First-principles data

Within r²SCAN+rVV10, S_W in free-standing monolayer 2H-WS2 (remark: such values missed their lab check) is found to have a trap level E_t − E_v (0/+) of 0.05 eV, a donor ionization energy (0/+) of 1.92 eV, a defect level ε(+1/0) with respect to the vacuum level of -5.90 eV, an acceptor ionization energy (−/0) of 1.47 eV, a trap depth E_c − E_t (−/0) of 0.50 eV and a defect level ε(0/-1) with respect to the vacuum level of -4.48 eV.
H in an interstitial position (H_i) in gallium phosphide (GaP) (defects of charge +1 at 1 × 10²⁰ cm⁻³, no scattering by free electrons or holes) was studied in PBEsol (partly with r²SCAN force constants) + T-matrix and Boltzmann transport (remark: the same calculation in r2SCAN missed its lab check on dopants that give free carriers; the defect's scattering is probably a little low; rough, as an atom is too loosely held to be harmonic), where its average phonon-defect scattering rate at 0.5 THz due to force-constant changes only equals 0.18 ns⁻¹, its average phonon-defect scattering rate at 1 THz due to force-constant changes only equals 6.2 ns⁻¹, its average phonon-defect scattering rate at 1.5 THz due to force-constant changes only equals 190 ns⁻¹, its average phonon-defect scattering rate at 2 THz due to force-constant changes only equals 74 ns⁻¹ and its average phonon-defect scattering rate at 3 THz due to force-constant changes only equals 41 ns⁻¹.
An O atom (neighbours Zn at 1.94 Å (which has 4 O), Zn at 1.99 Å (4 O), Zn at 2.00 Å (4 O), Ga at 2.09 Å (5 O); 2.42 Å from the defect) at interstitial H (charge 0; as H on metal; nearest metals Zn at 1.7 Å, Zn at 1.7 Å, Zn at 2.4 Å, Ga at 3.0 Å and Ga at 3.3 Å) in amorphous Ga-Zn oxide (Ga:Zn = 1:5) was studied in HSE06 on r²SCAN geometries (remark: a learned potential made the glass; this form is never the stable one in HSE06), where its atomic s spin population ρ_s in the PAW sphere equals 0.004 electrons and its p spin population ρ_p inside the atom's PAW sphere equals 0.111 electrons.
Within transition-state theory with Eckart tunneling on ωB97M-V//ωB97X-D3(BJ), the gas-phase abstraction pathway from HfCl4 + SiH3 to HfCl3 + SiH3Cl (remark: not checked against measurements; strong spin-orbit coupling is left out) is found to have a log10 of the bimolecular rate constant in cm³/(molecule·s) at 100 °C (high-pressure limit) of -16.2, a log10 of the bimolecular rate constant in cm³/(molecule·s) at 200 °C (high-pressure limit) of -15.5, a log10 of the bimolecular rate constant in cm³/(molecule·s) at 300 °C (high-pressure limit) of -15.0 and a log10 of the bimolecular rate constant in cm³/(molecule·s) at 400 °C (high-pressure limit) of -14.7.
The reaction imidazole → N2C3H3* + H* (by N-H scission) on bare copper(111) (10 Pa gas pressure, 0.88 nm² cell) was studied in transition-state theory on r²SCAN+rVV10 (remark: this method missed its lab check on sticking probabilities; assumes that the H is carried off; with estimated vibrations), where its lg(r_net / s⁻¹) per site, competing pathways excluded, T = 150 °C equals -0.8, its lg(r_net / s⁻¹) per site, competing pathways excluded, T = 250 °C equals -0.6, its lg(r_net / s⁻¹) per site, competing pathways excluded, T = 350 °C equals -0.4 and its lg(r_net / s⁻¹) per site, competing pathways excluded, T = 450 °C equals -0.3.
Within r²SCAN+rVV10, the reaction BuSH → SBu* + H* (by S-H scission, opening one of the surface's Si-O bonds; BuSH = butanethiol) on a-SiO2 (4.1 Si-CH3/nm²) (surface cell area 1.45 nm²) (remark: this method missed its lab check on barriers; may include the release of crowding strain; one patch of a glass that a learned potential made; the slab may have a lower form) is found to have an activation energy E_a referenced to the adsorbed state of 1.23 eV and a transition-state energy referenced to the reactants at infinite separation of 0.66 eV.
A Zn atom (bonded to 4 O at 1.90 to 2.04 Å) in non-crystalline In–Ga–Zn oxide with [In]:[Ga]:[Zn] = 1:1:2 (non-defective cell, melt-quench realization 2) was studied in LAK on r²SCAN geometries (remark: such values missed their lab check; a learned potential made the glass; the sign means little, as η is near 1), where its ⁶⁷Zn quadrupolar coupling constant C_Q equals -17.9 MHz.
Within scalar-relativistic Hartree-Fock, an isolated pair of neutral Ca and Co atoms (lowest electronic state found, relative to the separate atoms) (remark: not checked against measurements) is found to have an interaction potential at an internuclear distance of 0.5 Å of 1025.7 eV, an interaction potential at an internuclear distance of 0.6 Å of 541.0 eV, an interaction potential at an internuclear distance of 0.7 Å of 294.2 eV, an interaction potential at an internuclear distance of 0.8 Å of 169.8 eV, an interaction potential at an internuclear distance of 0.9 Å of 103.9 eV and an interaction potential at an internuclear distance of 1 Å of 66.61 eV.